Calculated properties

crystal  space group  theory  result
GaAl4As2Sb3  R3m  PBEsol  Voigt–Reuss–Hill shear modulus 32.76 GPa; Young's modulus E in the Hill approximation 82.94 GPa; C11 108.0 GPa; C12 36.69 GPa
Mg2AlGa3S4Se4  P1  PBEsol  Voigt–Reuss–Hill shear modulus 20.11 GPa; Young's modulus E in the Hill approximation 51.26 GPa; Γ-point frequency of the computational cell's topmost phonon branch 431.3 cm^-1; mixing energy relative to MgGa2S2Se2 and MgAl2S2Se2 in the P1 structure 0.362 meV/atom; ν_VRH 0.275; longitudinal wave speed cL in a polycrystal 4.182 km s⁻¹
CuInSeS  Cc  LDA  Voigt–Reuss–Hill shear modulus 26.48 GPa; Young's modulus E in the Hill approximation 71.07 GPa; Γ-point frequency of the computational cell's topmost phonon branch 318.9 cm^-1; mixing energy relative to CuInSe2 and CuInS2 in the I-42d structure 1.464 meV/atom; ν_VRH 0.342; longitudinal wave speed cL in a polycrystal 4.480 km s⁻¹
Ta4Pt  P-1  EAM (force field)  Voigt–Reuss–Hill shear modulus 60.02 GPa; Young's modulus E in the Hill approximation 162.8 GPa; C11 268.5 GPa; C12 137.5 GPa; C13 162.9 GPa; C33 237.0 GPa
HfPt2Cu  I4/mmm  PET-MAD-S 1.6 (machine-learned potential)  Voigt–Reuss–Hill shear modulus 68.85 GPa; Young's modulus E in the Hill approximation 183.2 GPa; C11 227.8 GPa; C12 167.4 GPa; C13 134.9 GPa; C33 294.9 GPa
CoPdPt7  Fmm2  EAM (force field)  Voigt–Reuss–Hill shear modulus 72.91 GPa; Young's modulus E in the Hill approximation 201.7 GPa; Γ-point frequency of the computational cell's topmost phonon branch 200.0 cm^-1; ν_VRH 0.383; longitudinal wave speed cL in a polycrystal 4.442 km s⁻¹; vt (polycrystal) 1.936 km s⁻¹
HfTi2TaN4  P3m1  PET-MAD-S 1.6 (machine-learned potential)  Voigt–Reuss–Hill shear modulus 193.3 GPa; Young's modulus E in the Hill approximation 459.9 GPa; C11 533.7 GPa; C12 133.3 GPa; C13 77.32 GPa; C33 580.9 GPa
V3Ru2Ga2  R-3m  PET-OMAD-S (machine-learned potential)  Voigt–Reuss–Hill shear modulus 76.37 GPa; Young's modulus E in the Hill approximation 203.6 GPa; C11 323.4 GPa; C12 150.7 GPa; C13 130.8 GPa; C33 351.9 GPa
ZnGeP2  C2  MACE-MPA-0 (machine-learned potential)  Voigt–Reuss–Hill shear modulus 31.98 GPa; Young's modulus E in the Hill approximation 83.34 GPa; C11 111.8 GPa; C12 40.81 GPa; C13 56.65 GPa; C33 102.9 GPa
WPd3Au  Cm  EAM (force field)  Voigt–Reuss–Hill shear modulus 34.54 GPa; Young's modulus E in the Hill approximation 96.60 GPa; Γ-point frequency of the computational cell's topmost phonon branch 170.6 cm^-1; mixing energy relative to WPd4 and WAu4 in the I4/m structure -18.30 meV/atom; ν_VRH 0.398; longitudinal wave speed cL in a polycrystal 3.749 km s⁻¹
Ni9Ag2AuC3  P-3m1  SevenNet-0 (machine-learned potential)  Voigt–Reuss–Hill shear modulus 31.75 GPa; Young's modulus E in the Hill approximation 89.92 GPa; Γ-point frequency of the computational cell's topmost phonon branch 526.7 cm^-1; mixing energy relative to Ni3AuC and Ni3AgC in the Pm-3m structure -0.926 meV/atom; ν_VRH 0.416; longitudinal wave speed cL in a polycrystal 4.810 km s⁻¹
Sr2AcYO4I2  Amm2  PBEsol  Voigt–Reuss–Hill shear modulus 14.56 GPa; Young's modulus E in the Hill approximation 38.84 GPa; Γ-point frequency of the computational cell's topmost phonon branch 594.5 cm^-1; ν_VRH 0.334; longitudinal wave speed cL in a polycrystal 3.200 km s⁻¹; vt (polycrystal) 1.597 km s⁻¹